monoclinic La$_2$Rh$_3$Ir$_3$B$_4$ (P2/m, monoclinic); r²SCAN; unscreened Drude ħω_p 4.40 eV; lowest unscreened intraband plasma energy over electric-field directions 3.15 eV; lowest plasmon energy 12.89 eV; plasmonic quality factor −ε$_1$/ε$_2$ at 633 nm 0.05; solar absorptance at zero transmittance 45 %; luminous transmittance of a 10 nm thick film 27 %
Ba2PdPt2 (C2/c); r²SCAN; abs. cross section per particle volume (small sphere in water, 400–700 nm) 15 μm²/μm³; abs. cross section per particle volume (small sphere in water, 700–1350 nm) 5.8 μm²/μm³
RbTlPbF4 (I4mm); r²SCAN; energy offset between the first and second valence bands 0.60 eV
cubic Ti$_7$TaC$_8$ (Fm$\bar{3}$m, cubic); r²SCAN; tantalum electric field gradient (V$_{zz}$) 0.00 ×10²¹ V/m²
Li3SmBi2S6 (C2/m); r²SCAN shifted to the HSE06 gap; refractive index n (λ → ∞) 2.79; optical dielectric constant 7.80; n at 589 nm 3.06; optical birefringence (λ → ∞) 0.134; birefringence at 589 nm 0.184; Abbe number (ν$_d$) 8.4
tetragonal Ir$_4$SiP (P4/mmm, tetragonal); r²SCAN; cell volume per atom 14.5 Å³ per atom
monoclinic C$_3$H$_7$N$_9$O (P2$_1$/c, monoclinic); r²SCAN+rVV10 shifted to the HSE06 gap; photon energy at which the direct absorption coefficient reaches 1 μm⁻¹ 4.19 eV; calculated absorption onset energy minus bandgap 0.03 eV; photon energy at which the direct absorption coefficient reaches 10 μm⁻¹ 4.20 eV; α$_{dir}$(589 nm) 0.00 per μm; η$_{max}$ of an ideal 0.5 μm thick solar cell (direct transitions only) 0.0 %
Ag2GeSbTe4 (P2/m); r²SCAN+rVV10; total DOS at the Fermi energy calculated with SOC 0.28 per eV per atom
cubic NaCu$_3$MnS$_4$ (P$\bar{4}$3m, cubic); HSE; calculated E$_g$ 0.00 eV
monoclinic CoTaTe$_3$ (P2$_1$/m, monoclinic); r²SCAN+rVV10; Ta quadrupolar coupling constant C$_Q$ (absolute value) 620 MHz; highest NQR transition frequency for Ta 125 MHz
CaPd9In2 (P4/mmm); r²SCAN; optical reflectivity R at 450 nm 60 %; optical reflectivity R at 550 nm 58 %; optical reflectivity R at 633 nm 58 %; optical reflectivity R at 650 nm 58 %
orthorhombic AuScSnS$_3$ (Pnma, orthorhombic); r²SCAN; d$_{NN}$(Au–S) 2.30 angstrom; d$_{NN}$(Sc–S) 2.58 angstrom; d$_{NN}$(Sn–S) 2.65 angstrom
CsK3O2 (Pn-3m); r²SCAN+rVV10; electron DOS effective mass 0.40 m0; conduction-band effective DOS at room temperature 6.4e+18 cm⁻³; energy difference between the first and second conduction bands 0.98 eV; valence-band hole effective mass 3.2 m0; density-of-states mass m$_d$* for holes 6.3 m0; 300 K effective density of valence-band states N$_V$ 3.9e+20 cm⁻³
orthorhombic La$_2$YMg$_3$Ir$_2$Pt (Amm2, orthorhombic); r²SCAN; absorptive part of the interband relative permittivity at 3 eV 13; absorptive part of the interband relative permittivity at 5 eV 7.4
orthorhombic Zr$_3$Ir$_2$CuZn$_2$Al (Amm2, orthorhombic); r²SCAN; average interband ε₂ between 800 and 2500 nm 40
orthorhombic CaHf$_4$N$_6$ (Cmcm, orthorhombic); r²SCAN; stiffness coefficient c$_{11}$ 472 GPa; stiffness coefficient c$_{12}$ 84.0 GPa; stiffness coefficient c$_{13}$ 96.2 GPa; stiffness coefficient c$_{22}$ 419 GPa; stiffness coefficient c$_{23}$ 130 GPa; stiffness coefficient c$_{33}$ 284 GPa
Nb6MnSn (Pm-3); r²SCAN; net magnetization 0.14 Bohr magnetons per atom
cubic BaSr$_3$Ni (Pm$\bar{3}$m, cubic); r²SCAN; average interband ε₂ between 800 and 2500 nm 22
orthorhombic Sc$_2$ZrCo (Cmcm, orthorhombic); r²SCAN; colour parameter L* 78; CIELAB a* -2; b* 2; C*$_{ab}$ 3
orthorhombic Sr$_2$Au$_3$Al (Pmm2, orthorhombic); r²SCAN; total DOS at the Fermi energy calculated with SOC 0.55 per eV per atom
orthorhombic Pt$_2$AuZn$_4$ (Cmmm, orthorhombic); r²SCAN; B$_0$ 145 GPa
tetragonal TaWRh$_6$ (P4/mmm, tetragonal); r²SCAN; colour parameter L* 84; CIELAB a* -1; b* -1; C*$_{ab}$ 2
tetragonal V$_2$MoB$_2$ (P4/mbm, tetragonal); r²SCAN; cell volume per atom 10.3 Å³ per atom
trigonal Ba$_3$Fe$_2$RuO$_9$ (P$\bar{3}$m1, trigonal); r²SCAN+U; shear modulus G 69.4 GPa; Young's modulus E 179 GPa; Poisson's ratio 0.29; volumetric mass density 6.52 g/cm3; hydrostatic bulk modulus 142 GPa; A$_U$ 1.0